Simulation summary

formula & symmetry & system & functional & remark & binding energy E$_b$ (positive values indicate an attractive interaction) [eV] \\
\hline
Cu & Fm$\bar{3}$m & substitutional-interstitial Ru-H pair (Ru on the Cu site), 108-site supercell, 1.69 Å apart, sharing 3 host neighbours, H beside 3 Cu & RPBE on rescaled r2SCAN geometries & not checked against measurements & 0.159 \\